Computed values

Task: estimate the r2SCAN result for NiRhY₃ [P2₁/m, monoclinic].
Answer: cell volume per atom 23 Å³/atom

Q: What does EAM (force field) give for CoCuTi₂ [P4mm, tetragonal]?
A: The cell volume per atom is 15 Å³/atom.

Task: estimate the PBEsol+DMFT result for the point defect Cl_Se (site 2 of 3) in S₅Se₃Sn₂V₂ [Pm, monoclinic] (1/6 substitution).
Answer: largest paramagnetic-state d-shell local moment at long times 1.545 μ_B and max. instantaneous d moment 2.209 μ_B

Q: What does r2SCAN give for the point defect Ta_Ni in L12 Ni₃Pt [Pm-3m, cubic] (1/24 substitution)?
A: The near-Fermi-level density of states (DOS, window half-width ≈ 0.4 eV) is 1.090 states/eV per atom, the spin polarization around the Fermi energy is -68.51 %, the total spin magnetic moment of the cell is 19.88 μ_B and the largest on-site spin moment is 0.957 μ_B.

Q: What does r2SCAN give for GeLa [Cmcm, orthorhombic]?
A: The near-Fermi-level density of states (DOS, window half-width ≈ 0.2 eV) is 0.626 states/eV per atom.

Q: What does PET-OMat-S+D3(BJ) (machine-learned potential) give for the point defect Sn_Bi in Bi₂Se₆Sr₃ [R-3m, rhombohedral] (1/6 substitution)?
A: The substitution energy is 0.2 eV.

Task: estimate the r2SCAN result for Ag₂HgS₃SiTe(010) [Cm, monoclinic] (4.0 Å thick film).
Answer: IP 5.7 eV

Q: What does HISS give for AlAs₅B₂Ga₂(010) [Cm, monoclinic] (5.6 Å thick film)?
A: The IP is 5.9 eV.

Task: estimate the r2SCAN result for the neutral point defect Mg_Ag in AgLa₅Mg₄ [P4/mmm, tetragonal] (40-atom supercell).
Answer: avg. 1NN radial relaxation around the defect (+ outward, − inward) 0.085 Å and largest host-atom relaxation distance 0.117 Å

Q: What does PET-OMat-S (machine-learned potential) give for the neutral point defect Vac_Pt in Mg₂PdPt [Cmmm, orthorhombic] (32-atom supercell, elemental reference states)?
A: The ΔEf is 2.1 eV.

Task: estimate the WC result for the point defect Se_P (site 4 of 4) in P₄Zr₇ [P-1, triclinic] (1/16 substitution) (remark: doubtful: it includes the strain energy of another functional's geometry).
Answer: substitution energy 0.6 eV

Task: estimate the rev-vdW-DF2 result for ZrSnS4 [Cm].
Answer: formation energy per atom -1.0 eV atom⁻¹

Q: What does r2SCAN give for Au₂BaSn(11-20) [R-3m, rhombohedral] (11.9 Å thick film)?
A: The surface energy γ is 0.6 J m-2.

Q: What does DD-r2SCANH give for the point defect Sb_Te in AlGaSTe [P3m1, trigonal] (1/9 substitution) (remark: doubtful: the k-mesh, or the interpolation on it, may be too coarse)?
A: The calculated largest gap near EF is 0.785 eV, the total spin magnetic moment of the cell is 1 μ_B and the largest on-site spin moment is 0.235 μ_B.

Task: estimate the PBEsol+SOC result for GdMn₂Si₂(100) [I4/mmm, tetragonal] (3.9 Å thick film).
Answer: surface energy γ 2.2 J m-2

Task: estimate the r2SCAN+rVV10+SOC result for HfK₂Li₂Se₄(010) [C2/m, monoclinic] (4.0 Å thick film) (remark: doubtful: it includes the strain energy of another functional's geometry).
Answer: surface energy γ 0.4 J m-2

Task: estimate the DD-RSH-CAM result for spinel Ga₂O₄Zn.
Answer: calculated largest gap near EF 6.016 eV and calculated gap between the highest occupied and lowest unoccupied levels 6.016 eV

Task: estimate the HSE06 result for KNaPdS₂ [Cmc2₁, orthorhombic].
Answer: formation energy per atom -1.0 eV atom⁻¹

Task: estimate the r2SCAN result for Bi substituting for Te (site 2 of 2) in BaSrAg2Te2F2 [P4mm] (1 in 8).
Answer: calculated largest gap near EF 1.487 eV and calculated gap between the highest occupied and lowest unoccupied levels 0.000 eV

Task: estimate the r2SCAN result for a neutral Yb-on-Mn antisite in Yb2MnS4 [Fd-3m] (28-atom cell) (remark: 4f moments left out).
Answer: near-Fermi-level density of states (DOS, window half-width ≈ 0.4 eV) 0.212 states/eV per atom, spin polarization around the Fermi energy -43.48 %, total spin magnetic moment of the cell 14.63 μ_B and largest on-site spin moment 4.217 μ_B

Q: What does LDA give for TlFeS2 [C2/m] (remark: not the ground state; doubtful: the cells may be in different spin or electronic states, so their differences needn't come from the stated change)?
A: The near-Fermi-level density of states (DOS, window half-width ≈ 0.4 eV) is 0.669 states/eV per atom.

Q: What does r2SCAN+rVV10 give for the neutral point defect Vac_Zr in Se₄TeZr [C2/m, monoclinic] (36-atom supercell, elemental reference states) (remark: doubtful: it includes the strain energy of another functional's geometry)?
A: The ΔEf is 6.8 eV.

Q: What does PBEsol give for Al₃PtRu₂(010) [Cmmm, orthorhombic] (12.6 Å thick film)?
A: The work function φ is 4.8 eV.

Q: What does PBEsol give for the neutral point defect Vac_Ru (next to 3 Ga and 6 U) in GaRuU [P31m, trigonal] (27-atom supercell, elemental reference states)?
A: The ΔEf is 0.9 eV.

Q: What does r2SCAN give for Co substituting for Au in Ba3Au2Zn2As4 [P-3m1] (1 in 6)?
A: The unit-cell parameter a is 4.445 Å, the c-axis lattice parameter is 16.72 Å, the average distance from the dopant site to its 3 nearest neighbors is 2.383 Å and the lattice volume change on a per-atom basis is -1.233 %.

Q: What does vdW-DF3-opt1 give for a thin film exposing the (001) face of Mo₂Pd₃ (~10 Å thick ({100} of the parent cubic lattice), outermost Pd replaced by Ni)?
A: The work function φ is 4.6 eV.

Task: estimate the vdW-DF-cx result for In substituting for Ag in AgNCO [R-3] (1 in 6).
Answer: calculated largest gap near EF 2.707 eV and calculated gap between the highest occupied and lowest unoccupied levels 2.707 eV

Task: estimate the HSE06 result for a neutral Al vacancy in MgGa6Al [P4/mmm] (32-atom cell).
Answer: near-Fermi-level density of states (DOS, window half-width ≈ 0.4 eV) 0.326 states/eV per atom

Q: What does PET-OMAD-S+D3(BJ) (machine-learned potential) give for CaZnAsCl [R-3m]?
A: The bulk elastic modulus is 42 GPa.

Q: What does PBEsol give for Cu2Al3 [P-3m1]?
A: The near-Fermi-level density of states (DOS, window half-width ≈ 0.4 eV) is 0.272 states/eV per atom.

Task: estimate the LDA result for CuAl2-type Ta2Ni [I4/mcm].
Answer: near-Fermi-level density of states (DOS, window half-width ≈ 0.4 eV) 0.939 states/eV per atom

Task: estimate the PBEsol result for a neutral Li interstitial in PbVAsO6 [P312] (27-atom cell, from the pure elements).
Answer: ΔEf -2.5 eV